We ran RPBE on r²SCAN geometries on the recoil ejection of F from the surface of F/Si(111) with one F atop every surface Si atom (F knocked outward at 0° to the surface normal, no atom higher, 1 F-Si bond to the substrate, 1.15 nm² supercell at 0 K) (remark: the same calculation in r2SCAN missed its lab check on differences between elements' cohesive energies) and found that its single-point removal energy of neutral F with no geometry optimization is 5.50 eV.